| Compound | Space group | Functional | Remark | Result |
|---|---|---|---|---|
| film of ZrTe3(001) (P2_1/m) on AlB2(10-11) (P6/mmm), fit 4 | - | r²SCAN+rVV10 | - | work of separation 0.739 J m-2; shortest interatomic distance across the interface 2.81 angstrom; ΔΦ (ZrTe3 relative to AlB2) 0.413 eV |
| film of WTe2(001) (Pmn2_1) on Ca2SnO4(010) (Pbam) | - | r²SCAN+rVV10 | this method failed a lab check: work of separation | work of separation 0.451 J m-2 |
| Ca2ScO3 | Immm | r²SCAN | - | ρ_calc 3.79 g/cc; signed distance to the hull of all other phases (positive above) 92 meV per atom; cohesive energy (E_coh) 5.92 eV per atom; N(EF) 0.28 per eV per atom |
| AlxGa1−xN (x = 0.8125)/AlxGa1−xN (x = 0.5) heterojunction, coherently strained to (10−10)-oriented AlN | - | HSE06 with spin–orbit coupling | - | barrier height for electrons going from Al0.8125Ga0.1875N to Al0.5Ga0.5N -0.387 eV; theoretical band gap Eg of Al0.8125Ga0.1875N 5.14 eV; theoretical band gap Eg of Al0.5Ga0.5N 4.47 eV |
| film of GaN(10-10) (P6_3mc) on BeO(10-10) (P6_3mc), fit 3 | - | r²SCAN+rVV10 | - | work of separation 0.814 J m-2; shortest interatomic distance across the interface 1.79 angstrom; interface dipole barrier 0.349 eV |
| film of MoP(10-10) (P-6m2) on NiSi(001) (Pnma) | - | r²SCAN+rVV10 | - | work of separation 2.37 J m-2; shortest interatomic distance across the interface 2.20 angstrom; ΔΦ (MoP relative to NiSi) 0.835 eV |
| TiAl3(112) (I4/mmm)/ZnGa2S4(100) (I-4) stack | - | r²SCAN+rVV10 with HSE06 band edges | this method failed a lab check: a barrier's change between two metals on one substrate | barrier height ΦBn 1.45 eV; barrier height ΦBp 2.13 eV |
| film of Pt(111) (Fm-3m) on TaIr3(111) (Pm-3m) | - | r²SCAN+rVV10 | - | work of separation 5.20 J m-2; shortest interatomic distance across the interface 2.73 angstrom; ΔΦ (Pt relative to TaIr3) 0.453 eV |
| film of ZnGeN2(010) (Pna2_1) on Ca2GeO4(010) (Pnma) | - | r²SCAN+rVV10 | - | work of separation 1.50 J m-2; shortest interatomic distance across the interface 1.81 angstrom; interface dipole barrier 1.59 eV |
| film of GaSb(110) (F-43m) on Y2Ti2O7(110) (Fd-3m) | - | r²SCAN+rVV10 | - | work of separation 0.420 J m-2; shortest interatomic distance across the interface 1.90 angstrom; interface dipole barrier 1.39 eV |
| film of Mo2B(101) (I4/mcm) on PdCoO2(0001) (R-3m), fit 2 | - | r²SCAN+rVV10 | - | work of separation 5.16 J m-2; shortest interatomic distance across the interface 2.15 angstrom; ΔΦ (Mo2B relative to PdCoO2) -0.408 eV |
| BaSnxGe1−xO3 (x = 0.5)/SrHfxTi1−xO3 (x = 0.5) heterojunction, coherently strained to (001)-oriented BaSn0.5Ge0.5O3 | - | a dielectric-dependent hybrid with spin–orbit coupling | this method failed a lab check: barrier for electrons | barrier height for electrons going from BaSn0.5Ge0.5O3 to SrHf0.5Ti0.5O3 2.64 eV |